First-principles data

r²SCAN gives the (100) surface plane of GeZrO4 [Cmmm, no. 65] (6.5 Å film) an electron affinity of 6.05 eV.